Simulation summary

Crystal  Symmetry  Method  Remark  Result
NaLaTi2O6  P4/mmm  DFT-PBEsol  -  volume per atom 12 Å^3/atom
rhombohedral ordered Mg<sub>0.5</sub>Cd<sub>0.5</sub>Cl  R-3m  DFT-HSE06  doubtful: the gap is so narrow that the bands may be crossed or inverted  calculated energy gap 0.1 eV